First-principles data

compound & case & functional & remark & result \\
\hline
SiClOH(a) → OH(a) + SiCl(a) at the Si-terminated MoSi$_{2}$(112) surface, tetragonal polymorph & - & harmonic transition-state theory on r2SCAN+rVV10//rev-vdW-DF2 & the same calculation in rev-vdW-DF2 missed its lab check on barriers; the surface itself rearranges & log10 of the forward rate coefficient in s⁻¹ at 200 °C 7.3; log10 of the forward rate coefficient in s⁻¹ at 300 °C 8.2; log10 of the forward rate coefficient in s⁻¹ at 400 °C 8.8; log10 of the site-normalized backward rate constant in s⁻¹ at unit coverages, 300 °C 6.1 \\
neutral Nb atom interacting with a neutral Te atom in vacuum & most stable electronic state found within the spin-unrestricted approach & scalar-relativistic LDA & unlike r2SCAN's & N↑ − N↓ at 1.4 Å separation 1 \\
substitutional Hf_Zr defect at the (100) 180° domain wall of Pca2_1 ZrO$_{2}$ & with the tetragonal pattern reversed and the polar layers in register, charge 0, defect at (0, 0, 0) of the non-polar parent's cell, one defect per 51 Å² of wall, wall moving with oxygen crossing the cation plane & PBEsol on r2SCAN+rVV10 geometries & not checked against measurements & easier-direction activation barrier for a domain-wall step across the defect 0.100 eV; domain-wall step barrier through the defect, harder direction 0.117 eV; overall energy barrier for the domain wall to pass the defect, easier direction 0.127 eV; overall barrier to wall passage through the defect, higher-barrier direction 0.130 eV; DW migration barrier, defect-free, same wall area 0.086 eV \\
Hf(NEtMe)4 adsorbed on α-cristobalite SiO2(101) with 4.9 Si-CH3 per nm² & molecularly adsorbed at 0.61 per nm² & r2SCAN+rVV10 & - & net charge of the adsorbed species by Bader partitioning 0.01 e; adsorption-induced vacuum level shift -0.01 eV \\
gas-phase reaction SiH3Br → SiHBr + H2 & - & RPBE//PBE0-D3(BJ) & not checked against measurements & reaction enthalpy at 298 K 168.5 kJ mol⁻¹ \\
neutral Sc atom interacting with a neutral Tl atom in vacuum & μ < 0 if Tl is δ−, lowest-energy electronic solution found & scalar-relativistic r2SCAN & - & μ at 0.3 Å separation 2.48 D; μ at 0.35 Å separation 2.76 D; μ at 0.4 Å separation -0.38 D; μ at 0.45 Å separation -1.75 D; μ at 0.5 Å separation -2.09 D; μ at 0.6 Å separation -4.84 D \\
RuCl2(CO)3 adsorbed on Ru/Si-terminated CsCl-type RuSi(110) & - & r2SCAN+rVV10//rev-vdW-DF2 & the same calculation in rev-vdW-DF2 missed its lab check on binding energies & Gibbs adsorption energy within the harmonic approximation at 200 °C and 10 Pa -1.94 eV; Gibbs adsorption energy within the harmonic approximation at 300 °C and 10 Pa -1.65 eV; Gibbs adsorption energy within the harmonic approximation at 400 °C and 10 Pa -1.36 eV \\
SbOF$_{2}$ → SbOF + F (gas phase) & - & r2SCAN-D4//ωB97X-D3(BJ) & not checked against measurements & energy required to break the bond at T = 0 K 3.13 eV \\
AlB2-type Ga$_{2}$Ca & r2SCAN-relaxed structure & GGA-PBEsol & the lattice has imaginary phonons at 295 K in one or more functionals & ⟨v$_{F}$⟩ 6.39 ×10⁵ m/s \\
clean RuAl(110) & Al atom (bonded to 3 C, and to 2 Ru and Al of the surface) of intact adsorbed AlMe3, adsorption density 1.00 nm⁻² & PBEsol ΔSCF on r2SCAN+rVV10 geometries & its lab check passed, but had no case like this & Al 2p3/2 binding energy shift relative to the substrate peak 1.05 eV \\
the gas-phase dissociative ionization e⁻ + BBr3(OMe2) → BBr3 + Me2O⁺ + 2 e⁻ & - & B2GP-PLYP-D3(BJ)//ωB97X-D3(BJ) & not checked against measurements & 0 K thermochemical threshold energy 10.39 eV \\
C$_{2}$H$_{2}$/Pt(111) & - & r2SCAN+rVV10//rev-vdW-DF2 & the same calculation in rev-vdW-DF2 missed its lab check & surface binding energy of the adsorbate, E$_{b}$ (negative if bound) -3.07 eV; formation energy relative to CH$_{4}$(g) and H$_{2}$(g) 1.84 eV \\
CF$_{3}$COOH adsorbed on the fluorinated m-HfO$_{2}$($\bar{1}$11) surface with a surface F density of 18.3 nm⁻² & molecularly adsorbed at 0.76 per nm² & ωB97M-V//r2SCAN+rVV10 & not checked against measurements; the surface is metastable, as it has a lower form; a bond of the surface opens & adsorption energy, negative when adsorption is favourable -1.21 eV \\
HF-mediated Si–O bond cleavage of Si(OH)F$_{2}$-OH in water & associative attack at 1 molar etchant, with 3 more water molecules included explicitly & PBE0-D3(BJ)/SMD//B3LYP-D4 & this method missed its lab check; the vibrations don't confirm a saddle & ΔG(TS3, Si–O cleavage) vs. separated reactants at 25 °C 27.3 kJ mol⁻¹ \\
the aqueous equilibrium [RuF4(H2O)2]⁻ + F⁻ ⇌ [RuF5(H2O)]²⁻ + H2O & - & PBE0-D3(BJ)/SMD//B3LYP-D4 with no outer waters & the same calculation in ωB97M-V/SMD missed its lab check; the method's mean absolute error on like measurements is 8.8 log units & log10 of the stability constant at 25 °C 6.8 \\
the reaction MoCl5* → MoCl4* + Cl* on Mo(110) precovered with 10.7 NH per nm² & 1.12 nm² cell & RPBE//rev-vdW-DF2 & the barrier may be too high, as the path starts above the reactants' lowest state; the layer rearranges into a higher form than its reference, and a lower one may exist & transition-state level on the energy profile, with the gas-phase reactant as zero 1.12 eV \\